First-principles data

## Rb2PdH6 (Fm-3m), under biaxial strain of +0.5% in the (001) plane
HSE06 results
remark: doubtful
directionally averaged hole effective mass (harmonic mean): 4.142 m₀

## Mg6SnO8 (Fm-3m), under biaxial strain of +1.5% in the (001) plane, other dimensions fixed
LAK results
remark: doubtful
directionally averaged hole effective mass (harmonic mean): 1.624 m₀